Li4CdGe2S7 (Cc): theory against experiment

Band gap
- calculated, r2SCAN meta-GGA: 3.09 eV
- calculated, HSE06 hybrid DFT: 3.73 eV
- lab: 3.6 eV (monoclinic, approximate)

Density
- calculated, r2SCAN meta-GGA: 2.89 g/cm³
- lab: 2.926 g/cm³ (monoclinic, X-ray density)